Calculated properties

MoTiSi2C4 (P3m1), point defect C_Si× (site 2 of 2), relative to the pure elements, supercell of 32 atoms by DFT-LDA (remark: doubtful: it includes the strain energy of another functional's geometry) => E_form 4.43 eV
RhCr (Cmmm), (100) surface, thickness t = 8.6 Å by mBEEF => vacuum work function 4.74 eV
B3As2Sb (I-4m2), point defect P_As, sublattice concentration 1/10 by DFT (r2SCAN) => substitutional energy -0.53 eV
Bi4Ge3O12 (I-43d), Ag substituting for Ge, 1 in 6 by r²SCAN+D3(BJ)-ATM => cell spin magnetic moment 1 Bohr magnetons, maximum spin magnetic moment on a single atom 0.085 Bohr magnetons
Y2Rh2Au (P4/mbm), (100) surface, 10.7 Å film by hybrid DFT (HSE06) => mean density of states in a window of roughly ±0.2 eV centred on EF 0.333 states/eV per atom
Mo3Cr13 (Amm2), Fe substituting for Cr (site 3 of 7), 1 in 26 by r²SCAN+rVV10 (remark: doubtful) => mean density of states in a window of roughly ±0.4 eV centred on EF 0.327 states/eV per atom, spin polarization around the Fermi energy 10.74 %, cell spin magnetic moment 2.031 Bohr magnetons, maximum spin magnetic moment on a single atom 3.057 Bohr magnetons
HgCd2Te3 (Cc) by DFT (r2SCAN) => length of lattice vector a 8.036 Å, b 13.93 Å, c 8.036 Å
indium monoarsenide (P42/mnm), (001) surface, thickness t = 8.6 Å by HSEsol => conduction band minimum below the vacuum level 4.21 eV; vs experiment: InAs (zincblende, F-43m): electron affinity 4.9 eV (298 K)
Po2As2Se (C2/m) by DFT-LDA (remark: doubtful: the gap is so narrow that the bands may be crossed or inverted) => calculated bandgap energy 0.02 eV
RuMoV (P4/nmm) by r²SCAN+SOC => mean density of states in a window of roughly ±0.2 eV centred on EF 0.668 states/eV per atom
CuSr2Ge2 (C2/m), (010) surface, thickness t = 8.7 Å by vdW-DF3-opt2 (remark: doubtful: it includes the strain energy of another functional's geometry) => surface energy per unit area 0.93 J/m2
NaAg2Tl3S6 (C2/m) by DFT (PBEsol) => polycrystalline longitudinal elastic wave velocity vl 3.564 km s⁻¹, isotropic aggregate VS 1.846 km s⁻¹, θD from the mean sound velocity 224.8 K